Computed values

Formula, System, Functional, Remark, E_des of the etch product [eV]
SnF4(001) slab, "reaction Sn(NMe3)2* + 4 F* → Sn vacancy + SnF4(NMe3)2(g) at a top Sn atom (originally bonded to 6 F), A = 1.65 nm² per surface cell", ωB97M-V//r2SCAN+rVV10, not checked against measurements; a state may be metastable, 2.80